{"formula": "rock salt MgO", "case": "Mg-site Hf, defect charge of +2", "xc": "r²SCAN", "remark": "such values missed their lab check, which had only other elements; the frozen core may make Mg's shifts 10 to 20% too large", "initial-state Mg 2p binding-energy shift from the perfect crystal (mean over 9 atoms 3.1 Å from the defect's centre) [eV]": 0.92}